When a nearest-neighbor Cl_O–Si_Zr pair in monoclinic zirconia (charge 0, spin 1/2, on the O site with 3 Zr at a mean 2.09 Å, about C1 symmetry, nucleus: Zr with 7 O at 2.05 to 2.32 Å, 5.65 Å from the atom with the most spin) is calculated with HSE06 (remark: hardly checked against measurements for such a metal; this charge is never the stable one; much of the isotropic part may be the PAW potential's error; the isotropic part is numerically unsure by about 3 MHz; the orbital term is left out, and may be large; the isotropic part lacks core polarization), the isotropic ⁹¹Zr hyperfine coupling a is -6.59 MHz.